When an In atom (bonded to 6 O; 3.59 Å from the defect) at an O vacancy (charge +2; the missing O was bonded to 1 In, 1 Ga and 2 Zn; nearest metals Zn at 1.6 Å, In at 2.3 Å, Zn at 2.3 Å, Ga at 2.7 Å and In at 3.4 Å) in amorphous InGaZnO4 (cooled at 270 K/ps) is calculated with LAK on r2SCAN geometries (remark: such values missed their lab check, which had only other elements; a learned potential made the glass), the quadrupole coupling C_Q of ¹¹⁵In is 164 MHz.